Computed values

## O vacancy with added Se near the amorphous SiO2/amorphous InGaZnO4 interface (model 2), 1.2 Å deep in a-InGaZnO4, measured from interface 1
HISS results
remark: one site in one model; the defect moves or rebonds away from this site; a nearby site is lower; a lower structure may be missing; its depth differs with its charge; not checked against measurements
passivation reaction energy (negative if exothermic) exchanging atoms with trigonal Se (Fermi level at mid-gap of amorphous InGaZnO4): 1.06 eV
reaction energy of defect + H2Se → passivated defect + H2 (negative if exothermic), Fermi level at mid-gap of amorphous InGaZnO4: 1.09 eV